Calculated properties

According to r2SCAN, intermetallic MoCo₅ in Cmmm (biaxial ε_∥ = +1.5%, (100) plane) has a net magnetization of 1.12 μ_B/atom.

At the MS-PBEl level, intermetallic CrNi₂Al in Pm3̄m (remark: not the ground state) shows a net magnetization of 0.77 μ_B/atom.

At the r2SCAN level, intermetallic CoNi₂Cu₃Al₆ in Pm (biaxial ε_∥ = +1.5%, (001) plane) shows a net magnetization of 0.06 μ_B/atom.

At the r2SCAN+rVV10 level, MnSnS4 in P2/m (spins alternating (001) planes) shows a net magnetization of 0.00 μ_B/atom.

According to sX-LDA, NaBaVF₆ (sodium barium vanadium fluoride) in P312 (under biaxial strain of +1% in the (0001) plane, other dimensions fixed) has a net magnetization of 0.22 μ_B/atom.

According to r2SCAN, intermetallic Sc₂CrNi₉ in P4/mmm (using the Sc₂CrPt₉ cell parameters) has a net magnetization of 0.56 μ_B/atom.

According to r2SCAN, Ge1 Ni1 O3 in R3̄ (using the NiTiO₃ cell parameters) has a net magnetization of 0.00 μ_B/atom.

According to r2SCAN, intermetallic Ir₂Co₈NiPt in C2 has a net magnetization of 1.42 μ_B/atom.